Calculated properties

| formula | symmetry | system | method | computed energy of the absorption threshold above the fundamental gap, including spin–orbit interaction [eV] | refractive index at 589 nm including spin-orbit coupling | birefringence Δn at 589 nm including spin-orbit coupling |
|---|---|---|---|---|---|---|
| Bi2Ti2O7 | I-42d | gap: HSE06, wavelength: 589, thickness: 500 | an independent-particle absorption spectrum with spin-orbit coupling (r²SCAN, with HSE06's shift) | 0.02 | 2.68 | 0.044 |